First-principles data

MgY2Sc (110) (space group P4mm, #99) (9.9 Å film) was studied in r2SCAN+D3(BJ)-ATM, where its work function equals 3.16 eV.

Within DFT (LDA), Si substituting for Sn in NiAs-type PtSn (space group P63/mmc) (1 in 24) (remark: doubtful: it includes the strain energy of another functional's geometry) is found to have a substitution energy of 0.24 eV.

Within rVV10, a neutral Se vacancy defect (site 6 of 6) in BiSb5Se6Te3 (space group P1, #1) (30-atom cell, from the pure elements) is found to have a defect formation energy of 1.47 eV.

Within SCAN, neutral antisite Ti on the Ni sublattice in TiPdNiAl (space group F-43m, #216) (32-atom cell) (remark: doubtful: the run may have ended in a false, metastable or unconverged electronic or spin state) is found to have a density of states within about 0.4 eV of the Fermi level of 0.770 states/eV per atom, a spin polarisation near the Fermi level of -3.28 %, a net spin moment of the cell of 1.31 μB and a largest spin moment on one atom of 0.489 μB.

Within rev-vdW-DF2, Bi2Sb4Se9 (space group P-1, #2) is found to have an energy of mixing from Bi2Se3 and Sb2Se3 in the R-3m structure of -0.269 meV/atom.

half-Heusler TiPtGe was studied in r2SCAN+rVV10, where its volume equals 17.5 Å³/atom.

Within BEEF-vdW, Fe replacing Mo (next to 8 Mo) in ordered W0.375Mo0.625 (space group Im-3m, #229) (1 in 20) is found to have a density of states within about 0.4 eV of the Fermi level of 0.609 states/eV per atom, a spin polarisation near the Fermi level of 3.38 % and a largest spin moment on one atom of 2.580 μB.

Within AM05, vanadium replacing Zr in AlB2-type ZrB2 (space group P6/mmm, #191) (1 in 8) is found to have a density of states within about 0.4 eV of the Fermi level of 0.182 states/eV per atom.

A neutral Ag vacancy (6-fold site) in Ca3Ag4Al7 (space group P-1) (28-atom cell, from the pure elements) was studied in DFT (LDA) (remark: doubtful: it includes the strain energy of another functional's geometry), where its defect formation energy equals 1.41 eV.

The (010) surface of BaWN3 (space group C2/m) (5.8 Å film) was studied in DFT (r2SCAN), where its electron affinity equals 1.68 eV.

Within DFT-PBEsol, a neutral O interstitial defect in Ca2Ag3Ga4Al (space group P-4m2, #115) (30-atom cell) is found to have a density of states within about 0.4 eV of the Fermi level of 0.408 states/eV per atom.

Re substituting for Ga (3-fold site) in FeGa3 (space group P42/mnm) (1 in 24) was studied in PET-OMat-S (machine-learned potential), where its substitution energy equals 2.44 eV.